a-InGaO (In:Ga = 1:2), O atom (neighbours Ga at 1.84 Å (which has 4 O), Ga at 1.88 Å (4 O), Ga at 2.00 Å (6 O)), defect-free, quenched sample 8, 1 eV broadening, energy scale calibrated to ZnO's measured peak
functional: LAK with a full core hole on r2SCAN geometries
remark: such values missed their lab check; a learned potential made the glass
oxygen K-edge photoabsorption onset (defined by σ reaching 0.25 Mb): 532.90 eV
centre of gravity of the oxygen K-edge X-ray absorption spectrum over 528–548 eV: 538.67 eV
O K-edge XAS peak position (1st of 3 peaks): 535.3 eV
O K-edge NEXAFS peak energy (2nd peak out of 3): 538.2 eV
O K-edge absorption peak energy (3rd of 3 peaks): 539.9 eV

unmodified nickel (111), ordered monolayer of the phosphonic acid C12H27O3P (R-PO(OH)2 → RPO3* + H2, R = dodecyl), 4.81 molecules per nm², 1 per cell
functional: rev-vdW-DF2
remark: this kind of calculation missed its lab check
z$_{max}$(molecules) − z$_{max}$(uncoated surface), excluding H atoms: 15.2 Å

otherwise H-terminated Si(111), reaction F* + H* → HF(g) (recombinative desorption) at two neighbouring top atoms (Si-F and Si-H), 1.15 nm² cell
functional: HSE06-D3(BJ)//r2SCAN+rVV10
remark: not checked against measurements
reaction energy with products at infinite separation: 3.17 eV

tetragonal strontium titanate (space group I4/mcm, tetragonal), molybdenum substituting for titanium, charge 0, spin 1, about C4h symmetry, nucleus: Ti with 6 O at 1.88 to 1.99 Å, 3.9 Å from the atom with the most spin, mean of 2 alike
functional: r2SCAN on HSE06 geometries
remark: hardly checked against measurements for such a metal; some of the distortion may be the host's own; the orbital term is left out, and may be large; in a test radical the isotropic part was over 25% off the all-electron value
⁴⁷Ti anisotropic hyperfine coupling b (A∥ = a + 2b): -0.38 MHz

gaseous Si(NMe2)2, name: bis(dimethylamido)silicon
functional: G0W0@ωB97X-D3(BJ)//ωB97X-D3(BJ)
negative of the energy of occupied level 7 relative to vacuum, counted from the highest, degenerate levels grouped: 14.9 eV
negative of the energy of occupied level 8 relative to vacuum, counted from the highest, degenerate levels grouped: 15.5 eV
negative of the energy of occupied level 9 relative to vacuum, counted from the highest, degenerate levels grouped: 15.6 eV
negative of the energy of occupied level 10 relative to vacuum, counted from the highest, degenerate levels grouped: 16.0 eV
negative of the energy of occupied level 11 relative to vacuum, counted from the highest, degenerate levels grouped: 17.2 eV

HfO2 (space group Pca21), N on O's site next to Ta on Hf's site, charge +1, spin 1/2, on the O site with 3 Hf at a mean 2.10 Å, about C1 symmetry, nucleus: N with 1 Ta at 2.00 Å and 2 Hf at 2.25 to 2.26 Å, part of the defect and with the most spin
functional: HSE06 hybrid DFT
remark: the electron may be partly the host's own
p-projected spin magnetization within the atom's PAW sphere: 0.525 electrons

the transition state of the gas-phase protolysis MoOCl3F + HF → MoOCl2F2 + HCl, singlet path
functional: ωB97X-D3(BJ)
magnitude of the imaginary wavenumber: 490 cm-1
sum of Hirshfeld atomic charges Σq over the fragment from reactant 1: 0.05 e

wurtzite aluminum nitride, germanium substituting for aluminum, charge -1
functional: HSE06 (partly with r2SCAN force constants) + T-matrix
remark: not checked against measurements; the defect's scattering is probably a little low; a charged defect's resonance can depend on the cell's size
lowest resonance frequency in phonon scattering from the phase shifts, including broad resonances: 2.7 THz